Calculated properties

crystal & space group & system & functional & remark & result \\
\hline
EtOH adsorbed on bare rutile TiO2(110) & - & coverage 0.87 per nm², intact & ωB97M-V//r2SCAN+rVV10 & depends on the slab's thickness & adsorption energy E$_{ads}$ (negative = exothermic) -1.50 eV \\
Si-terminated NiSi$_2$(111) with an adsorbed H atom & - & - & optB88-vdW//rev-vdW-DF2 & the same calculation in rev-vdW-DF2 missed its lab check & formation energy relative to H$_2$(g) -0.30 eV \\
initially clean w-ZnO(10$\bar{1}$0) after exchanging 3.0 O per nm² for 2 Cl each & - & removal of one surface atom as ZnCl2(g), 1.34 nm² cell & rev-vdW-DF2//r2SCAN+rVV10 & not checked against measurements; a rebuilt layer, which a real surface needn't reach; an upper bound & lowest-energy removal cost among the sites examined, any ligands taken off the surface 2.29 eV \\
clean Si(001)-2×1 with a single Sn atom immediately beneath the site & - & reaction GeH4(g) → GeH3* + H* (dissociative adsorption) at the two atoms of one dimer (bare Si and bare Si), 2.36 nm² cell & RPBE//r2SCAN+rVV10 & r2SCAN+rVV10 missed its lab check on barriers & ΔE‡ (from the adsorbed state) 0.37 eV; apparent activation energy (TS relative to the separated reactants) 0.35 eV; E$_a$,rev 2.12 eV \\
TiAlN2 & I41/amd & Ru migration by the interstitial mechanism, an ordered alloy & r²SCAN & - & net Bader charge of the Ru atom in the transition state -0.31 e; m_Ru at the TS 0.01 Bohr magnetons; relaxation volume ΔV$_{rel}$ at the transition state 27.0 Å^3; minimum Ru-N distance at the transition state 1.91 Å; minimum Ru-Ti distance at the transition state 1.98 Å; minimum Ru-Al distance at the transition state 2.17 Å \\
interstitial O$_2$ in a-InGaZnO$_4$ (cooling rate 3 K/ps) & - & at a site beside a void where it rests at charge 0 as a triplet O2 molecule, with O bonded to no metal, and O bonded to no metal & HISS & a learned potential made the glass; not checked against measurements, and a related check on crystals missed; one site in one model & effective correlation energy U 0.42 eV \\
sinoite (disilicon dinitride oxide) & - & vacancy–H defect pair (V$_{\mathrm{N}}$–H$_{\mathrm{i}}$), charge -1, spin 1/2, about C1 symmetry, nucleus: Si with 1 O at 1.63 Å and 3 N at 1.72 to 1.73 Å, 3.13 Å from the atom with the most spin & HSE06 & this charge is never the stable one; the isotropic part lacks core polarization & isotropic part of the ²⁹Si hyperfine tensor -47.1 MHz; A$_{dip}$(²⁹Si) (A∥ = A$_{iso}$ + 2A_dip) -2.89 MHz \\
silicon carbide (SiC) & No. 186 & basal Shockley partial with an angle of 90° between its Burgers vector and line direction, 4H polytype, Burgers vector 1/3⟨1-100⟩, line along ⟨11-20⟩, glide plane (0001), core structure: glide set, with the single-period reconstruction, dipole array with cores 19 Å apart & r²SCAN & this method missed its lab check & average excess core energy per unit length of the C and Si cores over the most stable r2SCAN structure 0.076 eV/Å \\
clean CoSi$_2$(111) with the surface stacking sequence Si/Co/Si & - & surface Co atom (bonded to H and 7 Si; 0.5 Å below the adsorbate-free surface's top heavy atom) beside reacted SiH3(NEt2) (split into C4H12NSi (on Co and Si) and H (on Co and Si)), coverage 0.91 per nm² & RPBE ΔSCF on r2SCAN+rVV10 geometries & its lab check passed, but had no case like this; its calibration, in a metal, may not carry over; other products may be lower & Co 2p3/2 core-electron binding energy (CEBE) from E$_F$ on a scale anchored to one measured line 778.51 eV \\
aqueous Si(OH)$_3$-OSi(OH)$_3$ + H$_2$O$_2$ reaction (Si–O cleaved, etchant O–O bond preserved, SiO$_2$ cluster model) & - & 3 further explicit waters, etchant at 1 mol/L, associative path & r2SCAN-D4/SMD//B3LYP-D4 & this method missed its lab check & ΔG of the reactant complex vs. separated reactants (25 °C) 0.3 kJ/mol; ΔG$_{TS1}$ referenced to the separate reactants (Si–O bond making and H transfer, T = 25 °C) 56.7 kJ/mol; ΔG of the first intermediate (adduct) vs. separated reactants at 25 °C 52.3 kJ/mol; ΔG‡(TS2, H transfer) measured from the separated reactants at 25 °C 59.6 kJ/mol; ΔG of the second intermediate vs. separated reactants (adduct, 25 °C) 64.1 kJ/mol; ΔG‡ for Si-O bond cleavage via TS3 measured from the separated reactants at 25 °C 68.7 kJ/mol \\
adsorbate-free W(110) & - & O atom (bonded to C, and to W of the surface) of intact adsorbed tricarbonyl(2,3-dimethylbutadiene)ruthenium, coverage 0.88 per nm² & r2SCAN on r2SCAN+rVV10 geometries & at best metastable, as a reacted form is lower & Bader charge on O in the ground state -1.16 e; atoms-in-molecules (AIM) charge on O with the core vacancy present and its charge counted -0.77 e; increase in the adsorbate's Bader electron population with the core hole (an overestimate of the charge transfer) 0.84 \\
Ga-Zn-O in the amorphous phase (Ga:Zn at. ratio 1:5) & - & Ga atom (with a share of the trapped electrons; neighbours O at 1.84, 1.86 and 1.91 Å; nearest metal Ga at 2.59 Å; 1.44 Å from the defect) at an O vacancy (charge 0; the missing O was bonded to 2 Ga and 1 Zn; nearest metals Ga at 1.4 Å, Ga at 1.6 Å, Zn at 1.7 Å, Zn at 3.3 Å and Zn at 3.4 Å) & HSE06 ΔSCF on r2SCAN geometries & not checked against measurements; a learned potential made the glass & Ga 2p core-level shift (CLS) from the mean Ga binding energy in the pristine film 0.08 eV \\
hydrogen interstitial in an amorphous Al$_2$O$_3$ capacitor stack with Ru(0001) electrodes & - & 9.0 Å from the electrode's outer plane at interface 2, in the amorphous Al2O3, 10.5×10¹³ per cm² & LAK & one site in one model & electrons donated by the defect to the electrode (Bader) 0.80; net Bader charge of the H atom 0.63 e \\
Ca$_2$LiGe$_3$ & No. 58 & r2SCAN structure, axes c < a < b & LAK + Boltzmann transport with a constant relaxation time & the same calculation in r2SCAN missed its lab check on Hall coefficients for a constant mean free path; so anisotropic that a polycrystal's value can lie far from the mean; numerically unsure, as it hardly conducts in one direction & ordinary R$_H$ at 295 K (H ∥ a, low-field limit, negative if electron-like) 4.17 ×10⁻¹⁰ m³/C; ordinary low-field Hall coefficient R$_H$ for B ∥ b at 295 K (negative for electrons) 12.8 ×10⁻¹⁰ m³/C; low-field ordinary Hall coefficient R$_H$ at 295 K for B ∥ c 13.9 ×10⁻¹⁰ m³/C; 295 K ordinary Hall coeff. (low field, avg. over directions, − for electrons, + for holes) 10.3 ×10⁻¹⁰ m³/C \\
the reaction CH3OH* → CH3O* + H* on Si-terminated C54-TiSi2(111) & - & - & rev-vdW-DF2 & this method missed its lab check & E$_{TS}$ − E$_{IS}$, with the adsorbed reactant as initial state 0.44 eV; transition-state energy relative to the gas-phase reactant -0.04 eV \\
the gas-phase dissociation MoCl3(NMe2) → MoCl2(NMe2) + Cl & - & - & B2GP-PLYP-D3(BJ)//ωB97X-D3(BJ) & not checked against measurements & bond dissociation energy at 0 K 3.52 eV \\